Computed values

Compound  Symmetry  Method  Remark  Highest zone-center phonon [cm-1]
Ga2RuTi6  P-62m  MACE-MPA-0 (machine-learned potential)  without LO-TO splitting  225
GaAu2CoSc4  R-3m  DFT (PBEsol)  without LO-TO splitting  244
RhCsSe2  R-3m  DFT (PBEsol)  without LO-TO splitting  231
MgAg5Al4  P4/mmm  r2SCAN meta-GGA  doubtful: it relaxed to a cell whose proportions differ from the given one's by over 8%; without LO-TO splitting  265
Y2TeS  R-3m  DFT (PBEsol)  without LO-TO splitting  319
Ni3FeCa2P4  P-4m2  PET-OMat-S (machine-learned potential)  not the ground state; without LO-TO splitting  347
Zn4Ru2Y3  C2/m  PET-OMat-S (machine-learned potential)  without LO-TO splitting  203
PdCo2Fe9  P4/mmm  DFT-LDA  without LO-TO splitting  324
Hg2Pb3S5  I4/mmm  DFT (PBEsol)  without LO-TO splitting  287
IrLa2Ge  P21/m  SevenNet-0 (machine-learned potential)  doubtful: it relaxed to a cell whose proportions differ from the given one's by over 8%; without LO-TO splitting  166
AuGaSnSe4  I-4  MACE-MPA-0 (machine-learned potential)  without LO-TO splitting  209
Fe6O  P-31m  PET-OMat-S (machine-learned potential)  without LO-TO splitting  336
NbWCd2N4  P-6m2  PET-OMat-S (machine-learned potential)  without LO-TO splitting  659
V6RhGa  Pm-3  DFT (PBEsol)  without LO-TO splitting  291
PbLi2MgS4  I-42m  MACE-MPA-0 (machine-learned potential)  without LO-TO splitting  359
In3Ga2N5  C2/m  SevenNet-l3i5 (machine-learned potential)  without LO-TO splitting  535
RhYLiSb  F-43m  DFT (PBEsol)  without LO-TO splitting  344
ZnHg2Cd2Te5  I-4m2  AM05  without LO-TO splitting  178
CuNi2Sb  P4/mmm  PET-OMat-S (machine-learned potential)  without LO-TO splitting  218
Co7Ni2Cu  P3m1  SevenNet-l3i5 (machine-learned potential)  without LO-TO splitting  352
Ni6Fe5Mn  Cmmm  MEAM (force field)  without LO-TO splitting  270
BaPb3S4  P4/mmm  AM05  without LO-TO splitting  235
C28F14O6  P21/c  SevenNet-0+D3(BJ) (machine-learned potential)  without LO-TO splitting  1845
Ni3Pd3Ga2  Pmmm  MACE-MPA-0 (machine-learned potential)  without LO-TO splitting  222
AgCu2Au  P4/mmm  HSE12s  without LO-TO splitting  186
Al2Ga2In2SbN5  C2  PET-MAD-S 1.6 (machine-learned potential)  without LO-TO splitting  667
MgCd5S5Se  Cm  PET-OMat-S+D3(BJ) (machine-learned potential)  without LO-TO splitting  348
GdAu2Pb  Fm-3m  PET-OMat-S (machine-learned potential)  without LO-TO splitting  96
Ir6TiHf3  Amm2  PET-OMat-S (machine-learned potential)  without LO-TO splitting  223
Si6H22N2O6P2  P21/c  MACE-MPA-0+D3(BJ) (machine-learned potential)  doubtful: it relaxed to a cell whose proportions differ from the given one's by over 8%; without LO-TO splitting  3494
Ga2IrBa  P63/mmc  SevenNet-0 (machine-learned potential)  without LO-TO splitting  168
NiPdBa2Sb2  P-6m2  DFT (PBEsol)  without LO-TO splitting  211